Simulation summary

RPBE on r2SCAN geometries gives Pt diffusion via vacancies in ZrB₂ (zirconium boride) (P6/mmm) (substituting for Zr, as a complex with a vacant Zr site) (remark: not checked against measurements; may not be converged with the cell's size) a vacancy–solute binding energy, positive for attraction of 0.47 eV.
PBEsol on r2SCAN geometries predicts that vanadium diffusion via vacancies in intermetallic TiAl₃ (I4/mmm) (from substitutional V on the Al sublattice plus an Al vacancy, the most stable pair having V on an Ti site) (remark: not checked against measurements; a lower, disordered structure isn't counted; the host rearranges differently round the pair and the lone vacancy) has a vacancy–solute binding energy, positive for attraction of 0.26 eV.
PBEsol on r2SCAN geometries predicts that Be diffusion via vacancies in HfN (hafnium nitride) (Fm3̄m) (substituting for N, as a complex with a vacant N site) (remark: not checked against measurements) has a vacancy–solute binding energy, positive for attraction of 0.25 eV.
RPBE on r2SCAN geometries predicts that Y migration by the vacancy mechanism in Ta2N (P-31m) (on Ta's site, paired with a vacancy of Ta) (remark: not checked against measurements) has a vacancy–solute binding energy, positive for attraction of 0.07 eV.
r2SCAN predicts that Ag diffusion via vacancies in NbC (niobium carbide) (Fm3̄m) (substituting for C, as a complex with a vacant C site) (remark: not checked against measurements) has a vacancy–solute binding energy, positive for attraction of -0.01 eV.
r2SCAN gives In migration by the vacancy mechanism in RhAl (Pm-3m) (on Al's site, paired with a vacancy of Al) (remark: not checked against measurements) a vacancy–solute binding energy, positive for attraction of 0.19 eV.
PBEsol on r2SCAN geometries gives Pt migration by the vacancy mechanism in Ni2Si (Pnma) (on Ni's site, paired with a vacancy of Ni, axes b < a < c) (remark: not checked against measurements) a vacancy–solute binding energy, positive for attraction of 0.19 eV.
PBEsol on r2SCAN geometries predicts that Sb diffusion via vacancies in ZrSi₂ (zirconium silicide) (Cmcm) (substitutional on the Si site, bound to V_Si, lattice parameters c < a < b) (remark: not checked against measurements) has a vacancy–solute binding energy, positive for attraction of 0.23 eV.
PBEsol on r2SCAN geometries predicts that Fe diffusion via vacancies in IrO₂ (iridium oxide) (P4₂/mnm) (substituting for Ir, as a complex with a vacant Ir site) (remark: not checked against measurements) has a vacancy–solute binding energy, positive for attraction of -0.03 eV.
r2SCAN predicts that Au migration by the vacancy mechanism in ZrC (Fm-3m) (on C's site, paired with a vacancy of C) (remark: not checked against measurements) has a vacancy–solute binding energy, positive for attraction of 0.13 eV.
optB86b-vdW on r2SCAN geometries predicts that Be diffusion via vacancies in MoSi₂ (molybdenum silicide) (I4/mmm) (substituting for Si, as a complex with a vacant Si site) (remark: not checked against measurements; may not be converged with the cell's size) has a vacancy–solute binding energy, positive for attraction of -0.46 eV.
r2SCAN predicts that K diffusion via vacancies in RhSi (rhodium silicide) (Pnma) (substitutional on the Si site, paired with a Si vacancy, b < a < c setting) (remark: not checked against measurements; the host rearranges differently round the pair and the lone vacancy) has a vacancy–solute binding energy, positive for attraction of 1.60 eV.